Crystal	Space group	Theory	Result
Sn5Au6	C2/c	r²SCAN	root-mean-square Fermi velocity 7.20 10⁵ m/s; plasma frequency along a 4.33 eV; plasma frequency along b 4.70 eV; plasma frequency along c 4.65 eV
Sr3Ir	Cmcm	r²SCAN	root-mean-square Fermi velocity 3.86 10⁵ m/s; plasma frequency along a 3.07 eV; plasma frequency along b 2.58 eV; plasma frequency along c 2.17 eV
Sn2Bi2Te3	R-3m	r²SCAN	root-mean-square Fermi velocity 6.52 10⁵ m/s; plasma frequency along a 4.68 eV; plasma frequency along b 4.68 eV; plasma frequency along c 4.61 eV
Nd2SbTe5	Amm2	r²SCAN	root-mean-square Fermi velocity 7.74 10⁵ m/s; plasma frequency along a 5.19 eV; plasma frequency along b 5.42 eV; plasma frequency along c 0.96 eV; difference between the highest and the lowest plasma frequency in r2SCAN 4.46 eV
Sn3Ir2	P-3m1	r²SCAN	root-mean-square Fermi velocity 7.02 10⁵ m/s
filled skutterudite Fe4BaP12	-	r²SCAN	root-mean-square Fermi velocity 1.94 10⁵ m/s
TaTiC2	R-3m	r²SCAN	root-mean-square Fermi velocity 7.53 10⁵ m/s; plasma frequency along a 6.19 eV; plasma frequency along b 6.19 eV; plasma frequency along c 6.46 eV
Na2In3Ge3	P63cm	r²SCAN	root-mean-square Fermi velocity 5.32 10⁵ m/s; plasma frequency along a 2.75 eV; plasma frequency along b 2.75 eV; plasma frequency along c 3.27 eV
Au5Si3	C2/m	r²SCAN	root-mean-square Fermi velocity 5.93 10⁵ m/s; plasma frequency along a 4.18 eV; plasma frequency along b 3.40 eV; plasma frequency along c 2.92 eV
MgHf3N4	Pm-3m	r²SCAN	root-mean-square Fermi velocity 11.73 10⁵ m/s; plasma frequency along a 6.73 eV; plasma frequency along b 6.73 eV; plasma frequency along c 6.73 eV
HfInS2	P63/mmc	r²SCAN	root-mean-square Fermi velocity 5.41 10⁵ m/s; plasma frequency along a 2.98 eV; plasma frequency along b 2.98 eV; plasma frequency along c 3.16 eV
NbSc	Pm-3m	r²SCAN	root-mean-square Fermi velocity 4.81 10⁵ m/s; plasma frequency along a 5.14 eV; plasma frequency along b 5.14 eV; plasma frequency along c 5.14 eV
Rh2Si	Fm-3m	r²SCAN	root-mean-square Fermi velocity 7.86 10⁵ m/s
Nb2Hf2Sr3KO12	P-4m2	r²SCAN	root-mean-square Fermi velocity 4.04 10⁵ m/s; plasma frequency along a 2.54 eV; plasma frequency along b 2.54 eV; plasma frequency along c 2.48 eV
Hg2CsF6	Fm-3m	r²SCAN	root-mean-square Fermi velocity 4.76 10⁵ m/s; plasma frequency along a 2.82 eV; plasma frequency along b 2.82 eV; plasma frequency along c 2.82 eV
ZrY3N4	Cmmm	r²SCAN	root-mean-square Fermi velocity 9.19 10⁵ m/s; plasma frequency along a 4.90 eV; plasma frequency along b 4.67 eV; plasma frequency along c 5.02 eV
Hf2CO	P4/mmm	r²SCAN	root-mean-square Fermi velocity 8.44 10⁵ m/s; plasma frequency along a 6.89 eV; plasma frequency along b 6.89 eV; plasma frequency along c 7.58 eV
GeTe2	P-3m1	r²SCAN	root-mean-square Fermi velocity 11.60 10⁵ m/s; plasma frequency along a 7.75 eV; plasma frequency along b 7.75 eV; plasma frequency along c 8.90 eV
Nb2TiInO6	P63/mcm	r²SCAN	root-mean-square Fermi velocity 2.85 10⁵ m/s
ordered Mg0.25Zn0.75Ag	Im-3m	r²SCAN	root-mean-square Fermi velocity 14.17 10⁵ m/s
Tl2Ta2CS2	R-3m	r²SCAN	root-mean-square Fermi velocity 8.41 10⁵ m/s; plasma frequency along a 6.57 eV; plasma frequency along b 6.57 eV; plasma frequency along c 2.38 eV; mean plasma frequency within the layers in r2SCAN 6.57 eV
NbS2	R-3m	r²SCAN	root-mean-square Fermi velocity 4.79 10⁵ m/s; plasma frequency along a 5.20 eV; plasma frequency along b 5.20 eV; plasma frequency along c 1.59 eV; mean plasma frequency within the layers in r2SCAN 5.20 eV
rock-salt SiC	Fm-3m	r²SCAN	root-mean-square Fermi velocity 4.27 10⁵ m/s; plasma frequency along a 2.80 eV; plasma frequency along b 2.80 eV; plasma frequency along c 2.80 eV
Al3CdSb4	I-42m	r²SCAN	root-mean-square Fermi velocity 4.48 10⁵ m/s; plasma frequency along a 3.09 eV; plasma frequency along b 3.09 eV; plasma frequency along c 2.78 eV
Ca3SnBr3	Pm-3m	r²SCAN	root-mean-square Fermi velocity 3.39 10⁵ m/s; plasma frequency along a 2.29 eV; plasma frequency along b 2.29 eV; plasma frequency along c 2.29 eV
ordered Ga0.2Al0.8	I4/m	r²SCAN	root-mean-square Fermi velocity 14.86 10⁵ m/s; plasma frequency along a 11.41 eV; plasma frequency along b 11.41 eV; plasma frequency along c 11.51 eV
Ta4Ba3O12	Im-3m	r²SCAN	root-mean-square Fermi velocity 6.18 10⁵ m/s; plasma frequency along a 3.67 eV; plasma frequency along b 3.67 eV; plasma frequency along c 3.67 eV
AlGe2N4	I-42d	r²SCAN	root-mean-square Fermi velocity 3.72 10⁵ m/s; plasma frequency along a 2.28 eV; plasma frequency along b 2.28 eV; plasma frequency along c 2.28 eV
Ba3Nb2O7	I4/mmm	r²SCAN	root-mean-square Fermi velocity 5.29 10⁵ m/s; plasma frequency along a 3.99 eV; plasma frequency along b 3.99 eV; plasma frequency along c 0.94 eV
Bi3TeO7	C2221	r²SCAN	root-mean-square Fermi velocity 2.93 10⁵ m/s; plasma frequency along a 0.64 eV; plasma frequency along b 0.65 eV; plasma frequency along c 2.22 eV
Ti6Sb2N	P-3m1	r²SCAN	root-mean-square Fermi velocity 1.93 10⁵ m/s; plasma frequency along a 2.41 eV; plasma frequency along b 2.41 eV; plasma frequency along c 2.53 eV
Al4Si	I4/m	r²SCAN	root-mean-square Fermi velocity 13.99 10⁵ m/s; plasma frequency along a 11.39 eV; plasma frequency along b 11.39 eV; plasma frequency along c 11.30 eV